When NiRhPdPt in I-4m2, No. 119 is calculated with r2SCAN meta-GGA, the unscreened Drude plasma frequency ħω_p is 5.18 eV, the minimum principal-axis bare plasma energy ħω_p,min is 4.25 eV, the −Re(ε)/Im(ε) at a wavelength of 633 nm is 0.71, the solar absorptance of an opaque sample is 26 %, the T<sub>vis</sub> of a 10 nm film is 16 % and the width of the hyperbolic region is 0.00 eV.

We ran r2SCAN meta-GGA on YPt<sub>2</sub>GaAl in I-4m2, No. 119 and found that its unscreened Drude plasma frequency ħω_p is 6.21 eV, its minimum principal-axis bare plasma energy ħω_p,min is 5.18 eV, its energy of the lowest-lying plasmon is 14.39 eV, its −Re(ε)/Im(ε) at a wavelength of 633 nm is 1.2, its solar absorptance of an opaque sample is 31 % and its T<sub>vis</sub> of a 10 nm film is 46 %.

When AgAu<sub>5</sub>Bi in P4/mmm, No. 123 is calculated with r2SCAN meta-GGA, the unscreened Drude plasma frequency ħω_p is 6.60 eV, the minimum principal-axis bare plasma energy ħω_p,min is 6.19 eV, the −Re(ε)/Im(ε) at a wavelength of 633 nm is 1.2, the solar absorptance of an opaque sample is 24 %, the T<sub>vis</sub> of a 10 nm film is 29 % and the width of the hyperbolic region is 0.00 eV.

When LaMg9Zn3 in C2/m is calculated with r2SCAN meta-GGA, the unscreened Drude plasma frequency ħω_p is 4.36 eV, the minimum principal-axis bare plasma energy ħω_p,min is 3.55 eV, the energy of the lowest-lying plasmon is 11.19 eV, the −Re(ε)/Im(ε) at a wavelength of 633 nm is 1.0, the solar absorptance of an opaque sample is 25 % and the T<sub>vis</sub> of a 10 nm film is 19 %.

We ran r2SCAN meta-GGA on Ca6Ga2NF in Fm-3m and found that its unscreened Drude plasma frequency ħω_p is 3.60 eV, its energy of the lowest-lying plasmon is 1.24 eV, its transparency bandwidth above the plasmon resonance is 0.00 eV, its solar absorptance of an opaque sample is 61 %, its T<sub>vis</sub> of a 10 nm film is 51 % and its mean imaginary part of the interband dielectric function from 800 to 2500 nm is 1.6.

We ran r2SCAN meta-GGA on Ba2AlGe3 in Fmmm and found that its unscreened Drude plasma frequency ħω_p is 3.58 eV, its minimum principal-axis bare plasma energy ħω_p,min is 1.96 eV, its energy of the lowest-lying plasmon is 11.38 eV, its solar absorptance of an opaque sample is 51 %, its T<sub>vis</sub> of a 10 nm film is 32 % and its width of the hyperbolic region is 0.00 eV.

We ran r2SCAN meta-GGA on ZrWGe in Pnma and found that its unscreened Drude plasma frequency ħω_p is 3.27 eV, its minimum principal-axis bare plasma energy ħω_p,min is 2.81 eV, its energy of the lowest-lying plasmon is 19.86 eV, its solar absorptance of an opaque sample is 45 %, its T<sub>vis</sub> of a 10 nm film is 22 % and its width of the hyperbolic region is 0.00 eV.

We ran r2SCAN meta-GGA on Nb<sub>3</sub>MoRu<sub>2</sub> in Cmmm, No. 65 and found that its unscreened Drude plasma frequency ħω_p is 4.57 eV, its minimum principal-axis bare plasma energy ħω_p,min is 3.50 eV, its energy of the lowest-lying plasmon is 10.67 eV, its solar absorptance of an opaque sample is 37 %, its T<sub>vis</sub> of a 10 nm film is 9 % and its width of the hyperbolic region is 0.00 eV.